[rev-vdW-DF2] BiGaGeTe4 (space group R3m, #160), 2D sheet, 2-layer: near-Fermi-level density of states (DOS, window half-width ≈ 0.2 eV) = 0.253 states/eV per atom
[r2SCAN meta-GGA] Au3BiSr4 (space group I4/mmm, #139), neutral vacant strontium site (Vac_Sr), pure-element reservoirs, 32-atom supercell: formation energy = 1.8 eV
[HSE06 hybrid DFT] BaNi2SbSn(1 0 0) surface (space group P4/nmm, #129), film thickness 6.8 Å (remark: doubtful: it includes the strain energy of another functional's geometry): surface energy σ = 0.8 J/m²
[HSE06 hybrid DFT] Mg3ZnGa2P2N8 (space group P1): density ρ = 4.314 g/cm3, mean distance to the closest neighbouring atom = 1.777 Å, lattice constant a = 5.080 Å, cell length b = 5.597 Å, lattice parameter c = 6.115 Å, mean Mg–neighbor distance (4 nearest neighbors) = 2.055 Å
[DFT-LDA] ZrTaNi4Si4 (space group Cmmm): ΔEf = -0.7 eV/atom
[r²SCAN+rVV10] At2Br (space group C2, #5): conduction-band effective mass = 0.65 m_0
[PBEsol+D3] ZnCd4S5 (space group I-4): computed bandgap energy = 1.1 eV
[HSE06 hybrid DFT] BNbV (space group I4/mmm, #139): near-Fermi-level density of states (DOS, window half-width ≈ 0.2 eV) = 0.358 states/eV per atom
[MS1] NbRhCo4 (space group F-43m): near-Fermi-level density of states (DOS, window half-width ≈ 0.4 eV) = 0.990 states/eV per atom, spin polarisation of the electronic states near the Fermi level = -51.45 %, largest atomic spin magnetic moment = 1.715 μB
[MS-B86bl] O8PtS2 (space group C2/m, #12), antimony incorporated on the platinum sublattice (Sb_Pt), 1 of 4 replaced: total spin moment ms of the cell = 0.999 μB, largest atomic spin magnetic moment = 0.282 μB
[EAM (force field)] Co2NiPd5 (space group P2/m, #10): Voigt–Reuss–Hill shear modulus = 57.89 GPa, Hill Young's modulus EH = 157.5 GPa, ω_max(Γ) of the simulation cell = 256.3 1/cm, excess enthalpy over a mechanical mixture of R-3m CoNi3 and R-3m CoPd3 = 23.20 meV per atom, Poisson's ratio from the Hill-averaged bulk and shear moduli = 0.360, polycrystalline longitudinal sound velocity = 4.953 km s⁻¹
[r2SCAN meta-GGA] Y2NiN2 (space group I4/mmm), Co substituting for Ni, 1 in 5: lattice constant a = 3.453 Å, lattice parameter c = 12.00 Å, mean dopant-site bond length (CN = 2) = 1.815 Å, relative variation of the volume per atom = 0.296 %
[HSE06 hybrid DFT] CuGaMn, slab cut parallel to the (11-20) plane, ca. 8 Å thick, outermost copper exchanged for nickel (remark: doubtful): vacuum work function = 4.3 eV
[HSE06 hybrid DFT] Hf2ZnN (space group R-3m), (11-20) surface, 6.4 Å film: computed bandgap energy = 0.0 eV
[HSEsol] Au2Ba4O8Sr (space group I4/mmm, #139): computed largest spacing between adjacent energy levels near the Fermi level = 2.732 eV, computed electronic gap between occupied and empty levels = 2.732 eV
[DFT (PBEsol)] C2CrN4Ti5 (space group P1, #1), neutral hydrogen interstitial (H_i), 24 atoms per supercell: near-Fermi-level density of states (DOS, window half-width ≈ 0.4 eV) = 0.392 states/eV per atom, total spin moment ms of the cell = 0.014 μB, largest atomic spin magnetic moment = 0.229 μB